DFT results

Compound, Case, Theory, Remark, Result
the reaction Ru(cyclo[C(C(CH3)2)CHCHC(CH3)CHCH])(chd)* → Ru(chd)* + cyclo[C(C(CH3)2)CHCHC(CH3)CHCH]* on Ru(0001), "chd: 1,3-cyclohexadiene", harmonic transition-state theory on r2SCAN+rVV10//rev-vdW-DF2, the same calculation in rev-vdW-DF2 missed its lab check on barriers; the path may not begin at the reactant's pose; no saddle was found on the path, "log₁₀(k_−1/s⁻¹), reverse step, per site with θ = 1 for each reacting adsorbate, T = 300 °C 3.6"
"Br-transfer step from adsorbed Al(CH₃)₂Br to the Mo(110) surface, Al(CH₃)₂Br* → Al(CH₃)₂* + Br*", -, harmonic transition-state theory on RPBE//rev-vdW-DF2, an earlier saddle may be higher; a reactant or product has no intact minimum, "log₁₀(k_−1/s⁻¹), reverse step, per site with θ = 1 for each reacting adsorbate, T = 300 °C 9.8"
"breakup of surface-bound SiH₂Cl₂ into surface-bound SiHCl₂ and H fragments on (021)-oriented, Si-terminated C49 TiSi₂ (crystal axes chosen so that a < c < b)", -, harmonic transition-state theory on RPBE//rev-vdW-DF2, no saddle was found on the path, "log₁₀(k_−1/s⁻¹), reverse step, per site with θ = 1 for each reacting adsorbate, T = 300 °C 6.1; log10 of the reaction probability per gas-surface collision at 300 °C -6.8"